compound; space group; theory; calculated widest gap in the density of states around EF [eV]; calculated E_gap (HOMO-LUMO) [eV]
Ba4Zr2HfTiO12; I4mm; HSEsol; 4.118; 4.118